Compound & Case & Theory & Remark & Result \\
\hline
bare Si(100), with buckled dimers (p(2×2)) & reaction InMe3 → InMe2* + Me* (dissociative adsorption), 1.18 nm² cell & HSE06-D3(BJ)//r2SCAN+rVV10 & not checked against measurements & E_rxn of the product vs. separated reactants -3.24 eV; reaction energy (from the separated reactants to the product, at the best site found) -3.36 eV \\
fragmentation of Ta(CH3CH(CH2)CH3)F4 into TaF4 and CH3CH(CH2)CH3 (all adsorbed) on the aluminum-terminated (110) facet of Al3Ta & - & optB88-vdW//rev-vdW-DF2 & this method puts whole depositions too far uphill & energy of reaction with all species adsorbed separately -0.15 eV \\